r2SCAN meta-GGA run on amorphous InGaZnO4 of low density (4.75 g/cm³), O atom (bonded to 2 In and 1 Ga at 1.83 to 2.14 Å), defect-free, quenched sample 6 (remark: such values missed their lab check; a learned potential made the glass) finished: quadrupole coupling C_Q of ¹⁷O = 5.52 MHz, field-gradient asymmetry η = 0.41
rev-vdW-DF2//r²SCAN+rVV10 run on rearranged bare monoclinic HfO₂(001) after adsorption of 5.7 HBr/nm², reaction HBr(g) → HBr(surface, split or whole), 1.05 nm² surface cell (remark: not checked against measurements; a rebuilt layer, which a real surface needn't reach) finished: mean reaction energy (from zero up to this coverage) = -1.52 eV, mean reaction energy (from 2.8 per nm² up to this coverage) = -1.17 eV
B2GP-PLYP-D3(BJ)//ωB97X-D3(BJ) run on the gas-phase dissociative ionization e⁻ + HtBu-amd → tBu-amd⁺ (rearranged) + H + 2 e⁻, parent molecule: N,N'-di-tert-butylacetamidine (remark: this method's mean absolute error is over its lab check's limit) finished: thermochemical threshold energy at 0 K = 9.23 eV
r²SCAN+rVV10 run on amorphous SiO2 with 4.1 OH per nm², reaction O-[C3H9Si]* + Hf(MeCp)2Me(OMe) → O-Hf(MeCp)2(OMe)* + [C3H9Si]Me (Hf(MeCp)2Me(OMe) = methoxo(methyl)bis(methylcyclopentadienyl)hafnium) at a full inhibitor layer of (dimethylamino)trimethylsilane (bound by SiMe3(NMe2) + H* → SiC3H9* + C2H7N; 2.8 per nm²), less one molecule per cell,, 1.45 nm² cell (remark: an unconfirmed saddle; one patch of a glass that a learned potential made; the slab has a lower form) finished: reacting Si-C distance at the transition state = 2.21 Å, reacting Hf-O distance at the transition state = 4.76 Å, reacting Si-O distance at the transition state = 1.89 Å, reacting Hf-C distance at the transition state = 2.39 Å
transition-state theory on r²SCAN+rVV10 run on clean Mo(110), reaction RuCp2 → C10H9Ru* + H* (by C-H scission; RuCp2 = bis(cyclopentadienyl)ruthenium), lateral cell area 1.12 nm², under 10 Pa of gas (remark: this method missed its lab check on sticking probabilities; assumes that the H is carried off; crowded by its periodic images; the adsorbed molecule has a nearly broken bond) finished: log10 of the net rate per site in s⁻¹, ignoring competing reactions (150 °C) = 4.2, log10 of the net rate per site in s⁻¹, ignoring competing reactions (250 °C) = 4.2, log10 of the net rate per site in s⁻¹, ignoring competing reactions (350 °C) = 4.1, log10 of the net rate per site in s⁻¹, ignoring competing reactions (450 °C) = 4.1
LAK on r²SCAN geometries run on amorphous In-Ga-Zn oxide (In:Ga:Zn = 3:1:2), O atom (neighbours Ga at 1.88 Å (which has 4 O), Zn at 1.96 Å (4 O), In at 2.22 Å (6 O), In at 2.33 Å (5 O); 4.13 Å from the defect) at an O vacancy holding one H (charge 0; as H on metal; the missing O was bonded to 2 In, 1 Ga and 1 Zn; nearest metals Zn at 1.9 Å, Ga at 2.0 Å, In at 2.1 Å, In at 2.2 Å and Ga at 3.7 Å) (remark: not checked against measurements; a learned potential made the glass; it may ionize in a larger cell; this form is never the stable one in HSE06) finished: isotropic ¹⁷O hyperfine coupling = -55.6 MHz, principal ¹⁷O hyperfine value (smallest in size) = -48.6 MHz, principal ¹⁷O hyperfine value (middle in size) = -48.8 MHz, principal ¹⁷O hyperfine value (largest in size) = -69.4 MHz
B3LYP-D4/C-PCM run on first intermediate in the aqueous cleavage of the Si-O bond of SiF3-OPO(OH)2 (a cluster model of phosphosilicate glass) by HF, 3 further explicit waters, etchant at 1 mol/L, associative path; at this point: adduct finished: Si-O distance (bond to the leaving group) = 1.683 Å
HSE06 hybrid DFT run on elemental silicon (Si), interstitial zirconium (Zrᵢ), charge +1, spin 3/2, about Td symmetry, nucleus: Si with 4 Si at 2.34 to 2.47 Å and 1 Zr at 2.81 Å, 2.81 Å from the atom with the most spin, mean of 6 alike finished: net spin on the atom (in its Voronoi cell) = 0.149 electrons, net s spin on the atom (in its PAW sphere) = 0.001 electrons, net p spin on the atom (in its PAW sphere) = 0.038 electrons, net d spin on the atom (in its PAW sphere) = 0.004 electrons
r2SCAN meta-GGA run on amorphous In-Ga-Zn oxide (In:Ga:Zn = 2:2:1), O atom (bonded to 2 In and 2 Ga; to 1 In and 2 Ga without the defect; 3.87 Å from the defect) at interstitial H (charge +1; as a hydroxyl; nearest metals Zn at 2.4 Å, In at 2.6 Å, In at 2.7 Å, Zn at 2.8 Å and Ga at 2.9 Å) (remark: not checked against measurements; a learned potential made the glass; without the cell's charged background, about 0.2 eV higher per unit of positive charge; with the core hole its sign may differ) finished: initial-state O 1s binding-energy shift (relative to its element's mean in the defect-free film) = 0.10 eV, initial-state O 1s binding-energy shift (relative to the same atom without the defect) = 0.24 eV
harmonic transition-state theory on RPBE//rev-vdW-DF2 run on Cl loss from SiCl₂N(C(CH₃)(NCH(CH₃)₂))(CH(CH₃)₂)* to give SiClN(C(CH₃)(NCH(CH₃)₂))(CH(CH₃)₂)* and Cl* on Ni-terminated δ-Ni₂Si(100) (cell with b < a < c) (remark: the barrier may be too low, as DFT didn't follow the whole path) finished: log10 of the forward rate constant in s⁻¹ (200 °C) = 10.6, log10 of the forward rate constant in s⁻¹ (300 °C) = 11.0, log10 of the forward rate constant in s⁻¹ (400 °C) = 11.3, log10 of the backward rate constant in s⁻¹ (300 °C, per site at unit coverages) = 6.4
BEEF-vdW on rescaled rev-vdW-DF2 geometries run on one Ge atom filling a monovacancy 2.5 Å beneath the Cu(110) surface (remark: the same calculation in rev-vdW-DF2 missed its lab check on pure metals) finished: substitution energy (Ge taken from solid Ge, Cu returned to solid Cu) = 0.13 eV, segregation energy (from the like site 3.7 Å deep, negative if this site is favored) = 0.05 eV
optB88-vdW//rev-vdW-DF2 run on SiO on Ru(0001) (remark: the same calculation in rev-vdW-DF2 missed its lab check) finished: adsorption energy (negative if bound) = -2.68 eV, formation energy (against H2O(g), SiH4(g) and H2(g)) = -1.45 eV